Computed values

Compound, Space group, Case, Theory, Shortest boron-silicon distance [Å], Shortest boron-tantalum distance [Å], Distance between the B atom and the closest Si site of the perfect lattice [Å]
tantalum disilicide (TaSi2), P6222, "B in an interstitial position, ground-state configuration, B adjacent to 4 Si and 4 Ta", r2SCAN, 2.01, 2.61, 1.71